Simulation summary

- CsClF6 in R-3m, (11-20) surface, 8.6 Å film: PBEsol+D3 (remark: doubtful: it includes the strain energy of another functional's geometry) surface energy σ 0.29 J/m2
- RuCrNbTa in P4mm, (110) surface plane, film 6.6 angstroms in thickness: GGA-PBEsol surface energy σ 3.00 J/m2
- RhIrBaB2 in I-4m2, (100) surface plane, film 3.9 angstroms in thickness: HSE12s (remark: doubtful: it includes the strain energy of another functional's geometry) surface energy σ 1.55 J/m2
- ordered Ba0.5Ca0.5O in Pnma, (010) surface plane, film 7.3 angstroms in thickness: r2SCAN+rVV10 surface energy σ 1.09 J/m2